Q: What does DFT-r2SCAN give for the 197Au Mössbauer spectrum of monoclinic Pd3Au2Sn2 (space group C2/m)?
A: The Au quadrupole splitting is -0.91 mm/s, the principal component of the electric field gradient at the gold site is -8.50 ×10²¹ V/m² and the ηQ(Au) is 0.18.

Task: estimate the DFT-r2SCAN result for hexagonal Na2AuSn3 (space group P6_3/mmc).
Answer: principal component of the electric field gradient at the gold site 35.1 ×10²¹ V/m², ηQ(Au) 0.00, magnitude of CQ(Au) 464 MHz and highest pure quadrupole resonance frequency of gold 232 MHz

Task: estimate the DFT-r2SCAN result for 8H-BaMnO3 (space group P63/mmc).
Answer: Néel temperature 175 K, mean-field critical temperature 375 K, Curie–Weiss temperature -389 K, magnon bandwidth 69 meV, maximum magnon velocity 23 km/s and slowest spin-wave velocity vsw 13 km/s
Experimentally, BaMnO3 (9H, R-3m) has a Néel temperature of 350 K (approximate).

Q: What does r²SCAN shifted to the HSE06 gap give for rhombohedral Bi6CrO12 (space group R-3)?
A: The direct absorption coefficient at 589 nm is 45 per μm.

Task: estimate the r²SCAN+rVV10 result for orthorhombic BaAu2GeS4 (space group I222).
Answer: one-dimensional r.m.s. amplitude of vibration of barium atoms at 298 K 0.145 Å, one-dimensional r.m.s. amplitude of vibration of gold atoms at 298 K 0.135 Å, one-dimensional r.m.s. amplitude of vibration of germanium atoms at 298 K 0.115 Å and one-dimensional r.m.s. amplitude of vibration of sulfur atoms at 298 K 0.131 Å

Task: estimate the DFT-r2SCAN result for monoclinic AgHgAsS3 (space group Cc).
Answer: As a-axis RMS displacement at 298 K 0.125 Å, root-mean-square displacement of arsenic atoms along b at 298 K 0.114 Å, root-mean-square displacement of arsenic along the c axis at 298 K 0.113 Å, S a-axis RMS displacement at 298 K 0.121 Å, root-mean-square displacement of sulfur atoms along b at 298 K 0.115 Å and root-mean-square displacement of sulfur along the c axis at 298 K 0.128 Å

Task: estimate the r²SCAN+rVV10 with HSE06 band edges result for a cubic SrZrO3(100)/As2O5(100) stack.
Answer: hole barrier from SrZrO3 into As2O5 0.62 eV and electron barrier from As2O5 into SrZrO3 1.68 eV

Q: What does DFT-r2SCAN give for monoclinic BaSr7Ca4 (space group Cm)?
A: The net magnetization is 0.0 μB per atom.

Task: estimate the DFT-r2SCAN result for monoclinic Mg2Ir2Si (space group C2/c).
Answer: principal component of the electric field gradient at the iridium site -35.6 ×10²¹ V/m² and ηQ(Ir) 0.27

Q: What does DFT-r2SCAN give for a neutral Ir-site vacancy in trigonal Mg6Ir2Pd (space group P-3m1) (Ir-rich regime) (remark: ends as Pd on Ir's site beside a vacancy of Pd)?
A: The Δμ_tot is 0.0 μB.

Q: What does r²SCAN+rVV10 give for P21/c Co2Al9(101) on P-3m1 Ge2Sb2Te5(0001) (remark: this method failed a lab check: work of separation)?
A: The interfacial work of separation is 0.84 J/m^2.

Q: What does DFT-r2SCAN give for ScPuNSe2 (space group P4/nmm)?
A: The cell volume per atom is 20 Å³/atom.

Q: What does r²SCAN+rVV10 and r²SCAN give for Sr3In2As4 (space group Pnnm)?
A: The effective mass of the hole polaron is 0.45 m0.

Task: estimate the DFT-r2SCAN result for Ba2FeO4 (space group I4/mmm).
Answer: Curie–Weiss temperature 514 K

Q: What does DFT-HSE06 give for the C interstitial in amorphous SiN1.333 (remark: this method failed its lab check in oxides; a learned potential made the glass)?
A: The CTL standard deviation across sites, (+1/-2), relative to E_VBM is 0.30 eV.

Q: What does DFT-r2SCAN give for Sc5AuSb2 (space group Pbam)?
A: The principal component of the electric field gradient at the gold site is 15.9 ×10²¹ V/m², the ηQ(Au) is 0.37, the magnitude of CQ(Au) is 210 MHz and the highest pure quadrupole resonance frequency of gold is 107 MHz.

Task: estimate the HSE06+SOC result for electron transport in 57R-SiC.
Answer: thermoelectric power at 900 K and a carrier density of 1e+18 cm⁻³ -606 uV/K, thermoelectric power at 900 K and a carrier density of 1e+19 cm⁻³ -409 uV/K, thermoelectric power at 900 K and a carrier density of 1e+20 cm⁻³ -228 uV/K and thermoelectric power at 900 K and a carrier density of 1e+21 cm⁻³ -100 uV/K

Q: What does DFT-HSE06 give for monoclinic Rb2U3S6 (space group C2/m)?
A: The calculated direct gap Eg^dir is 0.40 eV.

Task: estimate the r²SCAN+U result for orthorhombic CaCoO(AsO4) (space group P2_12_12_1).
Answer: cell volume per atom 12 Å³/atom

Task: estimate the HSE06+SOC result for hole-type charge carriers in rhombohedral Ba3Bi2O8 (space group R-3m).
Answer: maximum power factor per unit relaxation time (PF/τ) for Seebeck magnitudes ≥ 100 μV/K at 300 K 7.1 ×10¹⁰ W/(m K² s)

Q: What does DD-RSH-CAM give for an O-site vacancy in orthorhombic NbVO5 (space group Pnma) (Wyck. 4a, frac. coords. 0 0 0) (remark: further charges may be stable; The perfect crystal gains by a distortion that a defect or a carrier set off in another calculation, so it is probably unstable at 0 K, and these numbers are for the undistorted form)?
A: The (2+/+) double donor level above the valence band is 3.34 eV and the (2+/+) double donor level below the conduction band is 1.25 eV.

Q: What does DFT-r2SCAN give for the 197Au Mössbauer spectrum of Ti4AuSi4 (space group C2/m)?
A: The Au quadrupole splitting is 0.70 mm/s, the principal component of the electric field gradient at the gold site is 5.82 ×10²¹ V/m² and the ηQ(Au) is 0.90.

Q: What does r²SCAN+SOC give for hexagonal Cr3TeO8 (space group P6_3mc)?
A: The magnetic anisotropy energy (MAE) is -0.080 meV per magnetic atom.

Q: What does DFT-r2SCAN give for monoclinic KRuV2O8 (space group C2/m)?
A: The calculated direct gap Eg^dir is 1.06 eV.

Q: What does r²SCAN and r²SCAN+rVV10 give for SiNF (space group Pmn21) (remark: signs depend on the cell's orientation)?
A: The ionic contribution to the clamped EO tensor element r33 is -0.27 pm/V.

Q: What does HSE06+SOC give for the SiGe (Ge fraction 0.625)/SiSn (Sn fraction 0.09375) heterojunction grown on Si(001) (remark: the electron barrier from the first layer into the second missed its lab check)?
A: The hole barrier from Si0.375Ge0.625 into Si0.90625Sn0.09375 is 0.327 eV.

Q: What does r²SCAN+rVV10 and r²SCAN give for Sr2MgSb2 (space group Cmc21)?
A: The effective mass of the hole polaron is 0.75 m0.

Q: What does HSE06+SOC give for hole-type charge carriers in monoclinic KCrO3Cl (space group P2_1/c) (remark: The holes are so heavy that they may hop rather than move in bands, which the calculation assumes)?
A: The thermoelectric power at 900 K and a carrier density of 1e+18 cm⁻³ is 878 uV/K, the thermoelectric power at 900 K and a carrier density of 1e+19 cm⁻³ is 680 uV/K, the thermoelectric power at 900 K and a carrier density of 1e+20 cm⁻³ is 481 uV/K and the thermoelectric power at 900 K and a carrier density of 1e+21 cm⁻³ is 282 uV/K.

Q: What does r²SCAN+rVV10 give for monoclinic CaSn5Te6 (space group C2/m) (300 K)?
A: The κph is 1.0 W/m·K, the lattice thermal conductivity κl in the absence of isotopic disorder is 1.0 W/m·K, the κL at 100 nm grain size is 0.98 W/m·K, the lattice thermal diffusivity is 0.81 mm²/s and the specific-heat-weighted anharmonic phonon linewidth in percent of frequency is 6.6.

Q: What does r²SCAN with HSE06 band edges give for Ti at the Ta position in M-type TbTaO4 (at the chemical potential limit most favorable to the defect)?
A: The defect formation energy ΔHD,q (q = +2, EF = EV) is 0.13 eV.

Q: What does DFT-r2SCAN give for monoclinic NbO2 (space group P2_1/c)?
A: The intraband plasma frequency is 0.79 eV, the Fermi velocity vF (rms) is 1.49 ×10⁵ m/s, the ρ0λ product is 135 ×10⁻¹⁶ Ω m², the ħω_p,min is 0.66 eV, the maximum Drude plasma frequency is 1.01 eV and the ρλ product along the best axis is 92.8 ×10⁻¹⁶ Ω m².

Q: What does r²SCAN+rVV10 give for HgC2NH8Br3 (space group P21/m)?
A: The magnitude of CQ(Hg) is 334 MHz and the highest pure quadrupole resonance frequency of mercury is 187 MHz.